Calculated properties

crystal; space group; functional; result
Sr2Ni3O5; #65; DFT-LDA; "density of states within about 0.2 eV of the Fermi level 0.748 states/eV per atom; spin polarisation near the Fermi level -30.49 %; largest spin moment on one atom 0.352 μB"
LiZnIn2; R-3m; DFT-LDA; density of states within about 0.2 eV of the Fermi level 0.387 states/eV per atom